Relaxed structures from a DFT study of the gas-phase oxidative addition Pt(CH2CHCH2)2 + N2H4 → Pt(CH2CHCH2)2(NH2)2

They can include metastable forms and fragments. Learned potentials proposed many of the starting structures.

A free molecule (6 C, 14 H, 2 N and 1 Pt atoms, singlet), relaxed in ωB97X-D3(BJ):
23
pbc="F F F"
Pt -0.032 0.023 0.165
C 0.818 -1.95 0.489
H 1.891 -2.048 0.681
H 0.144 -2.394 1.225
C 0.395 -1.839 -0.867
H 1.162 -1.737 -1.643
C -0.939 -1.486 -1.179
H -1.176 -1.252 -2.221
H -1.758 -1.84 -0.549
C -0.839 1.964 -0.384
H -0.465 2.623 0.404
H -1.899 2.052 -0.638
C 0.052 1.522 -1.403
H -0.374 1.179 -2.352
C 1.387 1.169 -1.091
H 1.929 1.718 -0.318
H 1.983 0.681 -1.868
N 0.87 1.082 1.689
H 1.536 0.463 2.147
H 0.152 1.238 2.393
N -1.49 -0.642 1.466
H -1.098 -0.559 2.401
H -2.25 0.035 1.453
